Calculated properties

Formula & Symmetry & expt. & Method & Bulk modulus [GPa] \\
\hline
TiSiO4 & Cmmm & - & SevenNet-0 (machine-learned potential) & 240 \\
Cd$_{6}$Te$_{5}$Se & P31m, #157 & - & PET-OMat-S+D3(BJ) (machine-learned potential) & 41 \\
YSc$_{2}$N$_{3}$ & Immm, #71 & - & SevenNet-0 (machine-learned potential) & 199 \\
Sn$_{5}$SiGe$_{6}$ & P3m1, #156 & - & GFN1-xTB (tight binding) & 63 \\
ordered AlSb$_{0.75}$As$_{0.25}$ & P$\bar{4}$3m, #215 & - & r²SCAN & 60 \\
Sn2ZrTiO6 & R3m & - & GGA-PBEsol & 122 \\
iridium & - & bulk modulus 360 GPa (fcc) & optB88-vdW & 331 \\
Pd$_{3}$Ni$_{3}$Ge$_{2}$Si & Pm, #6 & - & PET-OMat-S (machine-learned potential) & 160 \\
TaMoN2 & P-3m1 & - & PET-MAD-S 1.6 (machine-learned potential) & 289 \\
Al$_{3}$PAs$_{2}$ & P3m1, #156 & - & PET-OMat-S (machine-learned potential) & 72 \\
ordered Sc$_{0.5}$In$_{0.25}$Al$_{0.25}$N & C2/m, #12 & - & PET-OMAD-S (machine-learned potential) & 204 \\
YInSc$_{3}$N$_{5}$ & Cm, #8 & - & PET-MAD-S 1.6 (machine-learned potential) & 176 \\
W$_{2}$MoSi$_{4}$Ge$_{2}$ & C2, #5 & - & PET-OMat-S (machine-learned potential) & 191 \\
Si3Ge2C3 & Fmm2 & - & PET-OMat-S (machine-learned potential) & 148 \\
Co$_{2}$NiCu & I4/mmm, #139 & - & SevenNet-l3i5 (machine-learned potential) & 240 \\
SnSi$_{5}$Ge$_{6}$ & P3m1, #156 & - & PET-OMat-S (machine-learned potential) & 66 \\
YHf$_{2}$B$_{6}$ & R$\bar{3}$m, #166 & - & GGA-PBEsol & 230 \\
ordered Cd$_{0.25}$Hg$_{0.75}$Se$_{0.5}$Te$_{0.5}$ & Cmm2, #35 & - & Stillinger-Weber (force field) & 47 \\
Al4As2S3 & P-6m2 & - & PET-OMAD-S (machine-learned potential) & 78 \\
ordered In$_{0.375}$Ga$_{0.375}$Al$_{0.25}$As & Pm, #6 & - & PET-OMat-S (machine-learned potential) & 56 \\
TiWMo2Al12 & P-1 & - & EAM (force field) & 63 \\
InGa$_{2}$AsP$_{2}$ & P4mm, #99 & - & PET-OMAD-S (machine-learned potential) & 67 \\
ordered In$_{0.75}$Ga$_{0.25}$Sb & P$\bar{4}$3m, #215 & - & SevenNet-l3i5 (machine-learned potential) & 35 \\
diamond-cubic Ge & Fd-3m & bulk modulus 77.2 GPa & CHGNet 0.3.0 (machine-learned potential) & 54 \\